First-principles data

Q: What does hybrid DFT (HSE06) give for monoclinic Zn2Si3O8 (No. 12)?
A: The calculated maximum gap around the Fermi energy is 5.347 eV and the calculated E_gap (HOMO-LUMO) is 5.347 eV.

Task: estimate the DFT (PBEsol) result for monoclinic MoAl4 intermetallic (No. 8).
Answer: density of electronic states g(E) within roughly 0.4 eV on either side of the Fermi level 0.369 states/eV per atom

Q: What does PET-OMat-S (machine-learned potential) give for a neutral Co vacancy in MnCo2Si (P4/mmm) (32-atom cell, from the pure elements)?
A: The E_form is 1.35 eV.

Q: What does DFT (PBEsol) give for a neutral Ge monovacancy (next to 2 Si and 2 Sn) in monoclinic Sn5Ge4Si3 (No. 6) (24-atom cell)?
A: The calculated E_gap (HOMO-LUMO) is 0.000 eV.